We ran r²SCAN0 on Ba3Cr2O8 (space group R-3m) and found that its E_f is -2.58 eV per atom.
We ran r²SCAN+D3 on Cr2GeC MAX phase and found that its E_f is -0.06 eV per atom.